Computed values

Crystal & Space group & System & Functional & Remark & Result \\
\hline
NbMoSSe3 & P3m1, #156 & - & r2SCAN+rVV10 & - & density of states within about 0.2 eV of the Fermi level 0.441 states/eV per atom \\
Fe3Co2Pt & P-3m1, #164 & - & GGA-PBE & - & density of states within about 0.2 eV of the Fermi level 1.015 states/eV per atom; spin polarisation near the Fermi level -73.06 %; largest spin moment on one atom 2.800 μB \\
PtReS4 & P2/m & on the lattice of PtReSe4 & optB88-vdW & - & density of states within about 0.2 eV of the Fermi level 0.680 states/eV per atom \\
antiperovskite Cr3GaN & Pm-3m, #221 & - & WC & - & density of states within about 0.2 eV of the Fermi level 0.985 states/eV per atom \\
Ba3N & P63/mcm, #193 & - & GGA-PBEsol & - & density of states within about 0.2 eV of the Fermi level 0.767 states/eV per atom \\
Au3Sn2Sb2 & Cm, #8 & - & GGA-PBEsol & - & density of states within about 0.2 eV of the Fermi level 0.406 states/eV per atom \\
Hf3Nb3Si2 & R32, #155 & - & GGA-PBEsol & - & density of states within about 0.2 eV of the Fermi level 1.223 states/eV per atom \\
ordered In0.5Al0.5P0.5Sb0.5 & P3m1, #156 & under biaxial strain of +2% in the (10-10) plane, other dimensions fixed & PW91 & - & density of states within about 0.2 eV of the Fermi level 0.077 states/eV per atom; energy relative to the unstrained cell 8.616 meV/atom; mean in-plane stress, positive in tension 2.277 GPa \\
Ru2Rh & Cmcm, #63 & -1.6% [100] uniaxial strain & GGA-PBEsol & - & density of states within about 0.2 eV of the Fermi level 0.849 states/eV per atom; energy relative to the unstrained cell 5.676 meV/atom; uniaxial stress, positive in tension -8.535 GPa \\
CuAl4 & Ccce, #68 & - & TPSS & - & density of states within about 0.2 eV of the Fermi level 0.346 states/eV per atom \\
NiRu2Al3 & P-3m1, #164 & - & WC & - & density of states within about 0.2 eV of the Fermi level 0.239 states/eV per atom \\
LaAgZn & P-6m2 & +2% uniaxial strain along [11-20] & r2SCAN meta-GGA & - & density of states within about 0.2 eV of the Fermi level 0.642 states/eV per atom \\
LaNi2P2 & I4/mmm, #139 & -1% [110] uniaxial strain & GGA-PBEsol & - & density of states within about 0.2 eV of the Fermi level 0.387 states/eV per atom \\
Ag3Cu3Sn2 & Pm & +1.5% biaxial strain in the (001) plane, other dimensions held & r2SCAN meta-GGA & - & density of states within about 0.2 eV of the Fermi level 0.231 states/eV per atom \\
NdInOS & P4/nmm, #129 & same cell size and shape as NdNaOS & GGA-PBEsol & - & density of states within about 0.2 eV of the Fermi level 1.612 states/eV per atom; spin polarisation near the Fermi level 88.07 %; largest spin moment on one atom 2.754 μB \\
rhenium diboride (ReB2) & Pmmn, #59 & - & RPBE & - & density of states within about 0.2 eV of the Fermi level 0.294 states/eV per atom \\
ordered NiSi0.25Ge0.75 & Pm, #6 & +1% (010) biaxial strain & GGA-PBE & - & density of states within about 0.2 eV of the Fermi level 0.333 states/eV per atom; mean in-plane stress, positive in tension 1.542 GPa \\
SrSnPb2 & P4/mmm, #123 & P = 1.5 GPa & PBE+D3(BJ) & doubtful & density of states within about 0.2 eV of the Fermi level 0.337 states/eV per atom; mean Fermi velocity 5.069 10⁵ m/s \\
PbGe & F-43m & on the lattice of PbSn & PBEsol+SOC & - & density of states within about 0.2 eV of the Fermi level 0.255 states/eV per atom; mean Fermi velocity 5.982 10⁵ m/s \\
Zr3VC4 & Pm-3m, #221 & -2% (110) biaxial strain & GGA-PBEsol & - & density of states within about 0.2 eV of the Fermi level 0.331 states/eV per atom; energy relative to the unstrained cell 16.69 meV/atom; mean in-plane stress, positive in tension -11.41 GPa \\
TaW6 & I4/mmm & - & GGA-PBE & doubtful & density of states within about 0.2 eV of the Fermi level 0.351 states/eV per atom \\
SrIn2Al2 & Imm2, #44 & - & GGA-PBE & - & density of states within about 0.2 eV of the Fermi level 0.270 states/eV per atom \\
tin (Sn) & Pm-3m, #221 & - & GGA-PBEsol & doubtful & density of states within about 0.2 eV of the Fermi level 0.568 states/eV per atom; mean Fermi velocity 13.34 10⁵ m/s \\
TaWS4 & - & 2D sheet & GGA-PBE & - & density of states within about 0.2 eV of the Fermi level 0.399 states/eV per atom \\